{"formula": "amorphous oxide with a metal composition of In:Ga:Zn = 3:1:2", "case": "Zn atom (bonded to 4 O; 3.67 Å from the defect) at an O vacancy with one H 4.4 Å away (charge -1; as H on metal; the missing O was bonded to 3 In; the metals nearest to the vacant site are In at 1.5 Å, In at 2.2 Å, Ga at 2.5 Å, In at 2.7 Å and In at 3.5 Å)", "xc": "LAK on r2SCAN geometries", "remark": "such values missed their lab check; a learned potential made the glass; it may ionize in a larger cell; metals trap two of the electrons, and in HSE06 such forms are almost never as stable as charge +1; includes a lasting rearrangement of the glass", "⁶⁷Zn quadrupolar coupling constant C_Q [MHz]": -12.7}
{"formula": "bare CoO(100) surface", "case": "reaction CoCl2* + pyridine(g) → CoCl2(py)* (py = pyridine) at a top Co atom (originally bonded to 5 O), 1.42 nm² cell", "xc": "HSE06-D3(BJ)//r2SCAN+rVV10", "remark": "not checked against measurements", "ΔE_uptake of the ligand [eV]": -1.11}
{"formula": "the reaction TiI4* → TiI3* + I* on Al-terminated Al3Ti(110) precovered with 17.1 Al per nm²", "case": "1.4 nm² cell", "xc": "RPBE//rev-vdW-DF2", "remark": "the saddle has no imaginary mode on a rigid slab", "transition-state level on the energy profile, with the gas-phase reactant as zero [eV]": -0.19, "change in apparent activation energy relative to the clean surface, both measured from the gas phase [eV]": 0.81}
{"formula": "single Pt adatom on Ge(100)-(2×1):H (1 H per Ge dimer atom)", "xc": "PBEsol", "remark": "the same calculation in r2SCAN+rVV10 missed its lab check on metal adatoms; a lower site may have been missed; the adatom is metastable, as it's lower once it enters or rearranges the surface; it has partly or wholly broken a bond of the surface", "adsorption energy referenced to the isolated gas-phase atom (negative if bound) [eV]": -4.937}
{"formula": "amorphous Ga-Zn oxide (Ga:Zn = 1:1)", "case": "O atom (neighbours Ga at 1.91 Å (which has 5 O), Zn at 1.98 Å (4 O), Zn at 2.00 Å (5 O), Zn at 2.02 Å (4 O)), defect-free, quenched sample 8, 1 eV broadening, energy scale calibrated to ZnO's measured peak", "xc": "r2SCAN with half a core hole", "remark": "not checked against measurements; a learned potential made the glass", "X-ray absorption cross-section σ at O K-edge peak 1 of 2 [Mb]": 1.09, "absolute height of the 2nd of 2 peaks in the oxygen K-edge absorption spectrum [Mb]": 0.79}
{"formula": "(001)-oriented polar orthorhombic Hf0.5Zr0.5O2 (space group Pca2_1) between short-circuited titanium-terminated TiN(111) electrodes", "case": "8 cation planes thick, ordered alloy, rock-salt TiN strained to fit the film, abrupt single-domain model, polarization counted from cubic fluorite, with 1/2 O added for each outermost cation at its top interface, polarized away from the top interface", "xc": "spin-polarized r2SCAN+rVV10 on geometries relaxed without spin", "remark": "the same calculation in HSE06 missed its lab check; the film became distorted at an interface", "electron barrier Φe at the interface with negative bound polarization charge [eV]": 0.74, "n-type Schottky barrier with polarisation pointing towards the interface [eV]": 0.37}
{"formula": "alpha-Al2O3", "sg": "R-3c", "case": "Pt on Al's site, charge -1, spin 1, about C3 symmetry, nucleus: Al with 6 O at 1.84 to 2.01 Å, 2.81 Å from the atom with the most spin, mean of 3 alike", "xc": "HSE06", "remark": "the isotropic part lacks core polarization", "isotropic component of the aluminum-27 hyperfine interaction [MHz]": -3.05, "b(²⁷Al) = (A∥ − A_iso)/2 [MHz]": 0.65}
{"formula": "Sn_4 cluster on 1L-WS2", "case": "lowest flat-lying form", "xc": "r2SCAN+rVV10", "remark": "the flat form isn't level", "shortest Sn-Sn bond length in the cluster [angstrom]": 2.81, "shortest interatomic distance to S in the surface [angstrom]": 2.87, "overall charge state of the cluster from Bader charge analysis [e]": 0.24, "Hirshfeld-partitioned net spin moment on the supported cluster [Bohr magnetons]": 0.0, "cluster–substrate binding energy excluding the relaxation of the detached cluster (positive = bound) [eV]": 0.87}
{"formula": "superlattice of alternating (111) layers of rock-salt MgO and ZnO", "case": "2 and 1 cation planes in turn, stress-free, space group P-3m1", "xc": "r2SCAN+rVV10", "remark": "not checked against measurements", "mean bond distance around Mg [angstrom]": 2.094, "smallest nearest-neighbor distance around Mg [angstrom]": 2.086, "effective coordination number (ECN) of magnesium": 6, "Δr_max(Mg) from the ideal site [angstrom]": 0.01, "mean bond distance around Zn [angstrom]": 2.130, "smallest nearest-neighbor distance around Zn [angstrom]": 2.130}
{"formula": "Al(CH3)2Cl* fragmentation step giving Al(CH3)Cl* + CH3* on an Rh(100) slab", "xc": "harmonic transition-state theory on rev-vdW-DF2", "remark": "this method missed its lab check on barriers; it probably has a faster way to split; the saddle is mainly another motion than the bond's breaking", "log10 of the rate constant of the forward reaction in s⁻¹ at 200 °C": 12.5, "log10 of the rate constant of the forward reaction in s⁻¹ at 300 °C": 12.5, "log10 of the rate constant of the forward reaction in s⁻¹ at 400 °C": 12.5, "log10 of the reverse rate coefficient in s⁻¹ per surface site at 300 °C, for unit coverages of the reacting species": 8.6, "base-10 logarithm of the reactive sticking coefficient at 300 °C": 0.0}
{"formula": "Cl_O defect in a-In-Zn-O (In/Zn = 1/2)", "case": "mean over sites", "xc": "DD-PBE0 + transition-state theory with r2SCAN prefactors", "remark": "a learned potential made the glass; not checked against measurements; a lower hop is often missed; one hop doesn't show how mobile it is", "log10 of the lowest-barrier hop rate per second, charge +1, Cl moving to another site, at 100 °C": -13.5, "log10 of the lowest-barrier hop rate per second, charge +1, Cl moving to another site, at 250 °C": -5.9, "log10 of the lowest-barrier hop rate per second, charge +1, Cl moving to another site, at 400 °C": -1.7}
{"formula": "clean Cu(100)", "case": "surface Cu atom (bonded to 8 Cu, and to N of the adsorbate; 0.1 Å above the adsorbate-free surface's top heavy atom; one of 2 alike) beside the adsorbed product of the step NH3 → NH2* + H* (NH3 dissociates at a bond to H), coverage 0.99 per nm²", "xc": "RPBE ΔSCF on r2SCAN+rVV10 geometries", "remark": "the product may have lower forms", "Cu 2p3/2 core-level binding energy (CLBE, Fermi-level reference, aligned to one measured peak) [eV]": 932.40, "ΔBE(Cu 2p3/2) vs. the substrate peak [eV]": -0.41}
{"formula": "Al(CH3CH(CH2)CH3)2(CH2CHCH2)* ⟶ Al(CH3CH(CH2)CH3)(CH2CHCH2)* + CH3CH(CH2)CH3* over Al-terminated Ni2Al3(10-11)", "xc": "harmonic transition-state theory on rev-vdW-DF2", "remark": "this method missed its lab check on barriers; the barrier may be too low, as DFT didn't follow the whole path", "log10 of the rate constant of the forward reaction in s⁻¹ at 200 °C": 9.3, "log10 of the rate constant of the forward reaction in s⁻¹ at 300 °C": 9.8, "log10 of the rate constant of the forward reaction in s⁻¹ at 400 °C": 10.2, "log10 of the reverse rate coefficient in s⁻¹ per surface site at 300 °C, for unit coverages of the reacting species": 4.5, "base-10 logarithm of the reactive sticking coefficient at 300 °C": 0.0}
{"formula": "cubic BAs", "case": "point defect Bi_B, charge +2, atom: B with 4 As at 2.05 to 2.08 Å, 3.5 Å from the defect", "xc": "r2SCAN ΔSCF", "remark": "such values missed their lab check, which had only other elements; one k-point can split like atoms by about 0.3 eV", "ΔBE(B 1s) vs. defect-free bulk [eV]": 0.86, "initial-state contribution to the B 1s core-level shift relative to the perfect crystal [eV]": 0.89, "final-state relaxation contribution to the B 1s BE shift from the perfect-lattice value [eV]": -0.03}
{"formula": "dication [La(C2H7O7P2)(H2O)7]²⁺ in water", "case": "capped square antiprismatic, singlet, ligand bound by 2 phosphoryl O, protonated at alcohol O and phosphoryl O ×3; ligand, in any protonation state: 1-hydroxyethane-1,1-diphosphonate", "xc": "ωB97M-V/SMD//B3LYP-D4 with no outer waters", "WBI(La–O), ligand phosphoryl group": 0.31, "minimum La–water Wiberg bond order": 0.22, "maximum lanthanum–water bond order (Wiberg)": 0.25}
{"formula": "TS2 (Ga–O bond cleavage, Ga2O3 model cluster GaCl2(H2O)-OGa(OH)2(H2O), aqueous F⁻ etchant)", "case": "3 further explicit waters, etchant at 1 mol/L, a path on which the metal first binds the new group; at this point: Ga-O breaks", "xc": "B3LYP-D4/C-PCM", "Ga–O_LG distance (LG: leaving group) [angstrom]": 2.652, "magnitude of the unstable-mode frequency [cm⁻¹]": 67}
{"formula": "interstitial H near the interface of Al2O3 on Si(001)", "case": "1.0 Å into the amorphous Al2O3 from interface 2, the lower (001) face of Si against Al2O3, bonded to 1 O at charge +1, bonded to 1 Si at charge -1", "xc": "HSE06", "remark": "one site in one model; its rebonding leaves an atom further out short of a bond", "net spin magnetic moment in charge state 0 [Bohr magnetons]": 1, "minimum bond length at the H atom (H–Si bond), charge state 0 [angstrom]": 1.510, "IAO charge on the hydrogen atom (q = 0) [e]": -0.11, "Hirshfeld spin on the main spin-bearing atom, Si, q = 0 [Bohr magnetons]": 0.46}
{"formula": "a free-standing (001) film of 6 cation layers cut from polar orthorhombic (Pca21) Hf0.5Zr0.5O2", "case": "polar axis c, Hf and Zr in alternate planes, with 2 × (O added as a peroxide) on each face per 26 Å² cell, faces named by its polarization as cut", "xc": "r2SCAN+rVV10", "remark": "not checked against measurements; the film left that phase as it relaxed, and what it became depends on the search; the k-mesh can miss a band edge", "ionisation energy of the positively polarised face [eV]": 7.63, "Eea (positively polarised face) [eV]": 4.34}
{"formula": "m-HfO2", "case": "Zr_Hf–N_O center, charge 0, spin 1/2, on the O site with 3 Hf at a mean 2.08 Å, about C1 symmetry, nucleus: Zr with 6 O at 2.04 to 2.25 Å and 1 N at 2.19 Å, part of the defect, 2.19 Å from the atom with the most spin", "xc": "DD-PBE0 on HSE06 geometries", "remark": "this charge is never the stable one", "⁹¹Zr nuclear quadrupole coupling constant (NQCC) [MHz]": -30.1, "Voronoi atomic spin population ρ [electrons]": -0.007}
{"formula": "180° DW on (010) in o-Hf0.833La0.083Ta0.083O2 (Pca21)", "case": "with the tetragonal pattern kept and the polar layers in register, one random arrangement of 216 sites", "xc": "r2SCAN on r2SCAN+rVV10 geometries", "remark": "not checked against measurements", "domain wall energy [mJ/m²]": 264, "average planar-wall motion barrier for one lattice step, O staying in its cation tetrahedron [mJ/m²]": 80}
{"formula": "(110) MgF2 surface", "case": "ligand transfer F* + Si(CH3)3(NMe2) → NMe2* + SiF(CH3)3, which hands NMe2 to a top Mg atom (originally bonded to 5 F), 1.58 nm² cell", "xc": "rev-vdW-DF2//r2SCAN+rVV10", "remark": "r2SCAN+rVV10 missed its lab check on barriers", "Ea from the adsorbed state [eV]": 1.75, "transition state energy with respect to the separated reactants [eV]": 0.66, "Ea,rev (from the adsorbed products) [eV]": 0.04, "overall barrier including desorption (largest rise from any state to a later one) [eV]": 2.49}
{"formula": "bare Ru(0001)", "case": "O atom (bonded to H and C, and to Ru of the surface; donating an H bond to O) of intact adsorbed 2,2,6,6-tetramethyl-3,5-heptanedione (enol), coverage 0.63 per nm²", "xc": "r2SCAN ΔSCF on r2SCAN+rVV10 geometries", "remark": "its lab check passed, but had no case like this", "O 1s core-level binding energy (CLBE, Fermi-level reference, aligned to one measured peak) [eV]": 531.98}
{"formula": "gas-phase complex formed between ScBr3 and CH3C(O)OH before protolysis releases HBr and leaves Sc(CH3C(O)O)Br2", "case": "singlet", "xc": "PBE0-D3(BJ)//ωB97X-D3(BJ)", "remark": "not checked against measurements", "H − H(separated reactants) at 298 K [kJ/mol]": -166.6}
{"formula": "amorphous oxide with a metal composition of In:Ga:Zn = 2:1:2", "case": "O atom (bonded to 4 In; 3.75 Å from the defect) at an O vacancy (charge 0; the missing O was bonded to 1 In, 1 Ga and 1 Zn; nearest metals Ga at 1.7 Å, Zn at 1.8 Å, Zn at 2.6 Å, In at 2.9 Å and Ga at 3.7 Å)", "xc": "LAK on r2SCAN geometries", "remark": "such values missed their lab check; a learned potential made the glass", "¹⁷O quadrupolar coupling constant C_Q [MHz]": -2.86}
{"formula": "amorphous oxide of In and Zn in the atomic ratio 1:5", "case": "H atom (of a hydroxyl; nearest O at 0.994 and 1.62 Å; its O has Zn at 1.92 Å (which has 4 O), Zn at 1.93 Å (3 O)) at interstitial H (charge -1; as a hydroxyl; nearest metals Zn at 2.5 Å, Zn at 2.5 Å, Zn at 2.5 Å, Zn at 2.6 Å and Zn at 3.1 Å)", "xc": "HSE06 on r2SCAN geometries", "remark": "such values missed their lab check, which had only other elements; a learned potential made the glass; it may ionize in a larger cell; metals trap two of the electrons, and in HSE06 such forms are almost never as stable as charge +1", "²H C_Q [MHz]": 0.202, "asymmetry ηQ of the quadrupole coupling tensor": 0.09}
{"formula": "Ge interstitial in a-Ti42Si8N50", "case": "relaxed from the largest voids, mean over sites", "xc": "r²SCAN", "remark": "a learned potential made the glass", "net Bader charge on Ge at the saddle point of the lowest-barrier jump [e]": -0.30, "atoms-in-molecules (AIM) volume of Ge at the saddle of the easiest diffusion jump [Å³]": 20.8, "atomic magnetic moment of Ge at the saddle of the minimum-barrier hop [Bohr magnetons]": 0, "distance from Ge to its nearest atom at the easiest hop's saddle [angstrom]": 2.14}
{"formula": "OH-terminated m-ZrO2(-111) (4.5 bridging OH nm⁻²)", "case": "surface Zr atom (bonded to 6 O and H; 1.8 Å below the adsorbate-free surface's top heavy atom) beside intact adsorbed SiH2(NHtBu)2, coverage 0.75 per nm²", "xc": "r2SCAN ΔSCF on r2SCAN+rVV10 geometries", "remark": "its lab check passed, but had no case like this; a bond of the surface opens; less sure for a transition metal in a compound", "ΔBE(Zr 3d5/2) vs. the substrate peak [eV]": 0.05, "initial-state component of the Zr 3d5/2 binding energy shift with respect to the substrate line [eV]": 0.04, "Zr 3d5/2 XPS shift due to final-state effects, measured from the substrate's own peak [eV]": 0.01}
{"formula": "Q³ α-cristobalite SiO2(101) surface (4.9 SiOH nm⁻²)", "case": "band of the O-H stretch of OH bonded to Si (the lower in wavenumber of 2 such; one mode per cell) at the reacting site after the step Zn-O-H* + HfCl4 → Zn-O-HfCl3* + HCl (earlier: ZnMe2 binds at O-H and loses Me as CH4, then H2O replaces the grafted group's Me with OH, releasing CH4), 1.6 nm² cell", "xc": "PBEsol", "remark": "the product may have lower forms", "mean bond length ⟨r⟩ of the stretching bonds [angstrom]": 0.978}
{"formula": "alpha-quartz GeO2", "case": "point defect Sn_i, in the lowest form on its migration path", "xc": "r²SCAN", "remark": "depends on the cell's size; a rival form or path lies close; not checked against measurements", "lowest principal value of the elastic dipole tensor for q = +4, EF = E_VBM (positive = expansive) [eV]": -8.6, "middle of the three eigenvalues of the elastic dipole P, charge state q = +4, Fermi level pinned at the VBM, P > 0 for expansion [eV]": -3.7, "elastic dipole tensor, max. principal value (q = +4, EF at VBM, > 0 for expansion) [eV]": 1.3}
{"formula": "gaseous HfCp(OMe)2", "case": "name: (cyclopentadienyl)dimethoxohafnium", "xc": "binary-encounter-Bethe (BEB) theory on G0W0 levels//ωB97X-D3(BJ)", "remark": "not checked against measurements", "peak total electron-impact ionisation cross-section [Å²]": 27.4, "electron energy at which the ionization cross section peaks [eV]": 73}
{"formula": "amorphous oxide of Ga and Zn in the atomic ratio 2:1", "case": "O atom (of a hydroxyl; neighbours Ga at 1.88 Å (which has 4 O), Zn at 2.02 Å (4 O); H at 0.980 Å; 0.98 Å from the defect) at interstitial H (charge +1; as a hydroxyl; nearest metals Ga at 2.4 Å, Zn at 2.4 Å, Ga at 2.6 Å, Ga at 3.1 Å and Ga at 3.3 Å), 1 eV broadening, energy scale calibrated to ZnO's measured peak", "xc": "r2SCAN with a full core hole", "remark": "not checked against measurements; a learned potential made the glass", "X-ray absorption cross-section σ at O K-edge peak 1 of 3 [Mb]": 1.06, "absolute height of the 2nd of 3 peaks in the oxygen K-edge absorption spectrum [Mb]": 1.34, "O K-edge absorption cross section at the 3rd of 3 peaks [Mb]": 0.94}
{"formula": "aqueous cleavage of the Si-H bond of Si-H on the dimer of a nine-atom cage cut from Si(100) and capped with H (a cluster model of silicon) by HF2⁻ with NH4⁺", "case": "3 further explicit waters, etchant at 1 mol/L, its parts already together, associative path", "xc": "PBE0-D3(BJ)/SMD//B3LYP-D4", "remark": "this method missed its lab check; the vibrations don't confirm a saddle", "free energy of TS1 with respect to the isolated reactants at 25 °C (Si–F formation with 2 H transfers) [kJ/mol]": 87.4}